First-principles data

HSE06 predicts that KBC5 (P-6m2) has a mean atomic volume of 13 Å^3/atom.

r²SCAN gives ZnTe2 (Pa-3, no. 205) a mean atomic volume of 27 Å^3/atom.